Calculated properties

HSE06-D3(BJ)//r2SCAN+rVV10 run on a-Al2O3 with an OH site density of 7.2 sites/nm², reaction [C6H4N3]* + Mo(CO)6 → [C6H4N3]Mo(CO)5* + CO at a full inhibitor layer of benzotriazole (bound by benzotriazole + OH* → C6H4N3* + H2O; 3.6 per nm²), less one molecule per cell,, supercell area of 1.11 nm² (remark: not checked against measurements; an unconfirmed saddle; one patch of a glass that a learned potential made; the slab has a lower form) finished: energy of the transition state with respect to the separated reactants = 0.75 eV, activation barrier from the adsorbed state = 1.58 eV